clean tungsten (110) surface, (cyclopentadienyl)tris(dimethylamido)hafnium adsorbed on a full inhibitor layer of N,N-dimethylaniline (bound by PhNMe2 → C8H10N* + ½ H2; 2.0 per nm²), lateral cell area 1.48 nm², under 10 Pa of gas | transition-state theory on rev-vdW-DF2//r2SCAN+rVV10 (remark: not checked against measurements; with estimated vibrations) | log10 of the equilibrium fractional coverage by the intact molecule at 250 °C, ignoring reactions: -8.3
the reaction CCHCHCHC(C)CHC* → CCHC(C)CHCHCC* + H* on Ru(0001) | harmonic transition-state theory on RPBE//rev-vdW-DF2 | base-10 logarithm of the forward reaction rate constant in s⁻¹ at 200 °C: 0.4 | base-10 logarithm of the forward reaction rate constant in s⁻¹ at 300 °C: 2.7 | base-10 logarithm of the forward reaction rate constant in s⁻¹ at 400 °C: 4.3 | log10 of the reverse rate constant in s⁻¹ at 300 °C, per site at unit coverages: 6.8
gas-phase dissociation Ru(allyl)(cod)⁻ → Ru(cod) + allyl⁻, cod: 1,5-cyclooctadiene | ωB97M-V//ωB97X-D3(BJ) (remark: not checked against measurements) | fragmentation energy at 0 K: 3.46 eV
Nb in Im-3m, Sc on Nb's site | PBEsol + defect scattering theory | residual resistivity per atomic percent in the dilute limit: 2.34 μΩ cm per at.%
low-density amorphous InGaZnO4 (4.75 g/cm³), In atom (bonded to 5 O; 3.22 Å from the defect) at interstitial H (charge -1; as H on metal; nearest metals Ga at 1.7 Å, In at 2.0 Å, In at 2.4 Å, In at 3.2 Å and Ga at 3.4 Å) | r2SCAN meta-GGA (remark: such values missed their lab check, which had only other elements; a learned potential made the glass; usually not the lowest form at this charge) | ¹¹⁵In quadrupolar coupling constant C_Q: -100 MHz | electric field gradient asymmetry parameter: 0.79
aqueous cleavage of the Si-O bond of Si(OH)-O at a corner of the prism Si6O9, on the edge between its two triangles, whose other corners bear H (a cluster model of SiO2) by acid hydrolysis with H3O⁺, explicit solvation by 3 further H2O, 1 mol dm⁻³ etchant, by an associative mechanism | ωB97M-V/C-PCM//B3LYP-D4 (remark: this method missed its lab check; probably too high, as the hydronium must stay beside the bond) | Gibbs free energy barrier at 25 °C (largest rise from the reactants or any preceding minimum): 98.9 kJ mol⁻¹ | log10 of the reaction rate per bond in 1/s from the Eyring equation at 25 °C with 1 M etchant: -4.5
bixbyite In2O3 in Ia-3, H_i–Si_In center, charge +2, C1 symmetry, local vibrational mode: the highest of 7, mainly a stretch of O-H | r2SCAN meta-GGA (remark: rough, as the stretch pulls hard on its neighbours) | Δω_harm (H→D at the defect): -922.8 cm-1 | ratio of harmonic wavenumbers before and after replacing the H atom in the defect with deuterium: 1.375 | change in harmonic vibrational frequency on ¹⁸O labelling of one ¹⁶O lying 0.98 Å from the H of the defect: -10.7 cm-1
zinc-doped tetragonal Hf0.5Zr0.5O2 (space group P42/nmc) with Zn on 3.12% of its cation sites and compensating vacancies on 1.56% of its O sites, Zr16Hf15ZnO63 SQS supercell, one configuration, matched to the polar phase's (111) plane at -2% biaxial strain, own lowest-energy orientation | r2SCAN+rVV10 (remark: the tetragonal cell is distorted, and is tetragonal only on average) | effective coordination number (ECN) of Zn: 3.7 | mean bond length at Zn sites: 1.969 angstrom | effective coordination number (ECN) of Hf: 6.4 | mean bond length at Hf sites: 2.117 angstrom | effective coordination number (ECN) of Zr: 6.5 | mean bond length at Zr sites: 2.144 angstrom
hydroxylated β-Ga2O3(010), with 5.8 terminal OH and 5.8 bridging OH per nm², reaction O-H* + InCp → O-In* + CpH (first ligand exchange), 1.37 nm² cell | transition-state theory on ωB97M-V//r2SCAN+rVV10 (remark: r2SCAN+rVV10 missed its lab check on barriers) | decadic logarithm of the rate per available site in 1/s, from the gas phase over the barrier, at 1 Torr and 100 °C: 0.5 | decadic logarithm of the rate per available site in 1/s, from the gas phase over the barrier, at 1 Torr and 200 °C: 0.7 | decadic logarithm of the rate per available site in 1/s, from the gas phase over the barrier, at 1 Torr and 300 °C: 0.9 | decadic logarithm of the rate per available site in 1/s, from the gas phase over the barrier, at 1 Torr and 400 °C: 1.1 | log10(k/s⁻¹) from the adsorbed state at 100 °C: 2.6 | log10(k/s⁻¹) from the adsorbed state at 200 °C: 4.7
gaseous GaCl2(NMe2), name: dichloro(dimethylamido)gallium | PBE0-D3(BJ)//ωB97X-D3(BJ) (remark: not checked against measurements) | adiabatic ionization energy: 8.23 eV | adiabatic EA: 1.21 eV | vertical detachment energy of the anion: 2.28 eV
O3 on clean RuAl(110), coverage 1.00 per nm², reacted: split into 3 × O (on Al and Ru), 2 O-O bonds opened | rev-vdW-DF2 (remark: the same calculation in r2SCAN+rVV10 missed its lab check) | reactive adsorption energy from the gas (negative if exothermic): -10.86 eV
amorphous ternary oxide containing gallium and zinc in a mole ratio of 1 to 5, Zn atom (bonded to 5 O; 3.81 Å from the defect) at an O vacancy holding one H (charge +1; as H on metal; the missing O was bonded to 1 Ga and 2 Zn; nearest metals Ga at 1.9 Å, Zn at 2.0 Å, Zn at 2.6 Å, Zn at 2.8 Å and Zn at 2.9 Å) | LAK on r2SCAN geometries (remark: such values missed their lab check; a learned potential made the glass; includes a lasting rearrangement of the glass) | electric quadrupole interaction constant C_Q(⁶⁷Zn): 17.7 MHz
[Hf(HO2)2(O2)(OH)2]²⁻(aq), distorted pentagonal bipyramidal, singlet, ligand bound by 4 O and 1 OH, protonated at O and coordinated O; ligand, in any protonation state: peroxide | ωB97M-V/SMD//B3LYP-D4 with no outer waters | E_HOMO: -8.584 eV | lowest virtual orbital energy εL (possibly a diffuse state): 0.922 eV | implicit solvation energy: -892.4 kJ mol⁻¹ | dipole moment μ about the centre of mass: 8.32 D
non-polar orthorhombic (Pbcn) HfO2 with Ca on 3.12% of the cation sites and compensating vacancies on 1.56% of the O sites, clamped to the polar phase's (001) plane at -3% biaxial strain, in its own lowest orientation, one quasi-random Hf31CaO63 cell | HSE06 on r2SCAN+rVV10 geometries (remark: not checked against measurements) | E_HOMO − E_HOMO(polar Pca2_1 film), anion-aligned: -0.31 eV | CBM position referenced to the CBM of the polar Pca21 film, using anion alignment: -0.34 eV
Si, Ca_i, net magnetization 1 μB (q = +1), 2 μB (q = 0) | DD-r2SCAN (remark: the spin is unsure; depends on the cell's size; such values missed their lab check) | Franck–Condon energy EFC in final charge state +1, from the ground-state geometry of initial charge state 0: 0.02 eV | Huang–Rhys factor S for relaxation in charge state +1 from the geometry of charge state 0: 0.72 | energy of the effective phonon mode at charge +1, 1D configuration coordinate for the +1/0 transition: 29 meV | Franck–Condon energy EFC in final charge state 0, from the ground-state geometry of initial charge state +1: 0.02 eV | Huang–Rhys factor S for relaxation in charge state 0 from the geometry of charge state +1: 0.62 | energy of the effective phonon mode at charge 0, 1D configuration coordinate for the +1/0 transition: 26 meV
rutile SnO2 in P4_2/mnm, vacant Sn lattice site, charge state -4, free-carrier scattering neglected, directionally averaged | PBEsol (partly with r2SCAN force constants) + T-matrix and Boltzmann transport (remark: the same calculation in r2SCAN missed its lab check on dopants that give free carriers; the defect's scattering is probably a little low; the change in the bonds probably reaches beyond the atoms calculated; a lower structure may have been missed; this charge state may not be the stable one) | defect density required to reduce the lattice thermal conductivity by 10% at 300 K: 8.6e+18 cm⁻³ | defect density required to reduce the lattice thermal conductivity by 50% at 300 K: 1.1e+20 cm⁻³